| Compound | Space group | Case | Functional | Remark | Result |
|---|---|---|---|---|---|
| cadmium selenide (CdSe) | - | (10-10)-oriented film, thickness ~11 Å, Te replacing the outermost Se atoms | HSE03 | - | computed minimum direct band gap 1.442 eV |
| CrFeO3 | R-3 | Cd_Fe, 1/8 substitution | optB88-vdW | - | net spin magnetic moment per cell 12 μB; maximum site-projected spin moment 3.750 μB |
| TiSi2-type titanium digermanide | - | (100) facet, 3.7 Å thick film | r²SCAN+D3(BJ)-ATM | - | density of states N(E) averaged over approximately E_F ± 0.2 eV 0.597 states/eV per atom |
| H4MgMnO4 | - | two-dimensional crystal | LDA | not the ground state | net magnetic moment μ 0.5 μB per atom |
| Sc4AlN5 | C2/m | (100) facet, 18.0 Å thick film | GGA-PBEsol | - | E_surf 3.6 J/m² |
| RuIrSi2 | P4/mmm | (110) facet, 10.5 Å thick film | GGA-PBEsol | - | work function Φ 4.9 eV |
| α-sodium disulfide | - | (10-10) facet, 4.4 Å thick film | GGA-PBE | - | E_surf 0.4 J/m² |
| NbTa | Cmmm | (100) surface, 4.9 Å film | GGA-PBEsol | - | density of states N(E) averaged over approximately E_F ± 0.2 eV 0.861 states/eV per atom |